Simulation summary

compound	space group	system	functional	remark	result
SnO₂	P3₁21, trigonal	+1% biaxial strain in the (10-10) plane, other dimensions held	CHGNet 0.3.0+D3(BJ) (machine-learned potential)	-	energy difference ΔE with respect to the unstrained lattice 0.884 meV per atom; mean in-plane stress (negative in compression) 0.759 GPa
MoZrN₂	P3̄m1, trigonal	+1% biaxial strain in the (11-20) plane	PET-MAD-S 1.6 (machine-learned potential)	-	energy difference ΔE with respect to the unstrained lattice 3.371 meV per atom; mean in-plane stress (negative in compression) 4.907 GPa
AgW₃	P2/m, monoclinic	+3% biaxial strain in the (010) plane, other dimensions held	EAM (force field)	-	energy difference ΔE with respect to the unstrained lattice 55.12 meV per atom; mean in-plane stress (negative in compression) 16.92 GPa
TiSi	Cmmm	-1.6% uniaxial strain along [001]	PET-MAD-S 1.6 (machine-learned potential)	-	energy difference ΔE with respect to the unstrained lattice 2.367 meV per atom; uniaxial stress (tension positive) -3.331 GPa
orthorhombic perovskite TiBaO₃	-	+0.75% uniaxial strain along [001]	PBEsol	-	energy difference ΔE with respect to the unstrained lattice 0.295 meV per atom; uniaxial stress (tension positive) 1.261 GPa
δ-WN	P6̄m2, hexagonal	+3.6% uniaxial strain along [1-100]	LDA	doubtful	energy difference ΔE with respect to the unstrained lattice 21.62 meV per atom
ZrSi₃O₈	P4̄m2, tetragonal	+3% biaxial strain in the (001) plane, other dimensions held	rigid-ion Morse (force field)	-	energy difference ΔE with respect to the unstrained lattice 24.50 meV per atom; mean in-plane stress (negative in compression) 6.044 GPa
low quartz (SiO₂)	-	+3% biaxial strain in the (11-20) plane, other dimensions held	PBE	-	energy difference ΔE with respect to the unstrained lattice 6.826 meV per atom; mean in-plane stress (negative in compression) 3.123 GPa
HfTe₅	Cmcm, orthorhombic	-1% biaxial strain in the (010) plane	PBE+D3(BJ)	-	energy difference ΔE with respect to the unstrained lattice 2.507 meV per atom; mean in-plane stress (negative in compression) -1.084 GPa
WCoP	Pnma, orthorhombic	+3% biaxial strain in the (001) plane, other dimensions held	CHGNet 0.3.0 (machine-learned potential)	doubtful: it relaxed to a cell whose proportions differ from the given one's by over 8%	energy difference ΔE with respect to the unstrained lattice 24.89 meV per atom; mean in-plane stress (negative in compression) 10.48 GPa
MoW₂O₉	Cmmm, orthorhombic	+3.38% shear strain between [010] and [100]	PBEsol	-	energy difference ΔE with respect to the unstrained lattice 7.655 meV per atom; shear stress 4.811 GPa
GaInSc₂O₆	Cm, monoclinic	+2.4% biaxial strain in the (001) plane, other dimensions held	SevenNet-0+D3(BJ) (machine-learned potential)	-	energy difference ΔE with respect to the unstrained lattice 13.18 meV per atom; mean in-plane stress (negative in compression) 6.696 GPa
ordered SnSe₀.₅Te₀.₅	-	freestanding sheet, +2% biaxial strain in its plane	PET-OMAD-S (machine-learned potential)	-	energy difference ΔE with respect to the unstrained lattice 7.916 meV per atom; mean in-plane 2D stress (positive = tensile) 1.278 N/m
ZnSiO₃	C2/m, monoclinic	+2% uniaxial strain along [010]	MACE-MPA-0 (machine-learned potential)	-	energy difference ΔE with respect to the unstrained lattice 3.158 meV per atom; uniaxial stress (tension positive) 4.980 GPa
ordered Ga₀.₇₅Al₀.₂₅N	P4̄3m, cubic	-1% biaxial strain in the (001) plane	PET-OMat-S (machine-learned potential)	-	energy difference ΔE with respect to the unstrained lattice 1.991 meV per atom; mean in-plane stress (negative in compression) -2.791 GPa
Ni₃CoGe₂Si₂	Pm, monoclinic	+0.5% biaxial strain in the (001) plane	SevenNet-l3i5 (machine-learned potential)	-	energy difference ΔE with respect to the unstrained lattice 0.320 meV per atom; mean in-plane stress (negative in compression) 0.802 GPa
Ga₂CdO₄	R3m, rhombohedral	+3% shear strain between [1-100] and [0001]	MACE-MPA-0 (machine-learned potential)	-	energy difference ΔE with respect to the unstrained lattice 0.879 meV per atom; shear stress 0.756 GPa
ordered Cd₀.₅Hg₀.₅S	P3m1, trigonal	-3.6% biaxial strain in the (10-10) plane, other dimensions held	Stillinger-Weber (force field)	-	energy difference ΔE with respect to the unstrained lattice 32.67 meV per atom; mean in-plane stress (negative in compression) -6.202 GPa
zircon (ZrSiO₄)	-	-1.5% uniaxial strain along [110]	rigid-ion Morse (force field)	-	energy difference ΔE with respect to the unstrained lattice 1.575 meV per atom; uniaxial stress (tension positive) -3.048 GPa
ZnCd₂SeTe₂	Imm2, orthorhombic	+2.25% shear strain between [010] and [001]	Stillinger-Weber (force field)	-	energy difference ΔE with respect to the unstrained lattice 1.363 meV per atom; shear stress 0.651 GPa
ZnMg₅O₆	C2/m, monoclinic	+3% shear strain between [001] and [010]	PET-OMAD-S (machine-learned potential)	-	energy difference ΔE with respect to the unstrained lattice 2.274 meV per atom; shear stress 2.567 GPa
HgCs₂F₄	I4/mmm, tetragonal	+3% biaxial strain in the (001) plane	LDA	-	energy difference ΔE with respect to the unstrained lattice 6.241 meV per atom; mean in-plane stress (negative in compression) 1.524 GPa
HfSe₂	-	freestanding sheet, +1% biaxial strain in its plane	PBE	-	energy difference ΔE with respect to the unstrained lattice 2.664 meV per atom; mean in-plane 2D stress (positive = tensile) 1.084 N/m
ZrHf₂GeSi₂N₈	C2, monoclinic	-1% uniaxial strain along [010]	PET-OMAD-S (machine-learned potential)	-	energy difference ΔE with respect to the unstrained lattice 0.701 meV per atom; uniaxial stress (tension positive) -1.797 GPa